DFT results

With r2SCAN+rVV10, we obtain for hexagonal lithium tetrafluoroborate (#173) a lowest optical vibration at Γ of -23 cm⁻¹ and a highest vibration at Γ, with the longitudinal shift of 1161 cm⁻¹.
With r2SCAN+rVV10, we obtain for LaIO4 (Cc) a lowest optical vibration at Γ of 40 cm⁻¹, a highest vibration at Γ, with the longitudinal shift of 812 cm⁻¹ and a least principal static permittivity of 15.56.